Computed values

With HSE06, we obtain for chalcopyrite copper gallium ditelluride (-3% uniaxial strain parallel to [110]) a frequency of the lowest Γ-point optical mode (negative values denote imaginary frequencies) of 57.03 cm⁻¹.
With PET-OMAD-S (machine-learned potential), we obtain for CaGeP₂ (I4̄2d) a frequency of the lowest Γ-point optical mode (negative values denote imaginary frequencies) of 64.16 cm⁻¹.
With r2SCAN, we obtain for Mg₃BeTe₄ (Cm) (-1.5% axial strain along [010] at fixed cross-section) a frequency of the lowest Γ-point optical mode (negative values denote imaginary frequencies) of 41.75 cm⁻¹, a mean high-frequency relative permittivity of 5.456 and a static refractive index n(0) averaged over directions of 2.336.
Calculations on RuRh4Ti5 (P4/mmm) with r2SCAN yield a frequency of the lowest Γ-point optical mode (negative values denote imaginary frequencies) of 59.33 cm⁻¹.